Crystal	Symmetry	Theory	Remark	E_form [eV per atom]
TiWIrCu	#6	SevenNet-0 (machine-learned potential)	doubtful: it relaxed to a cell whose proportions differ from the given one's by over 8%	-0.29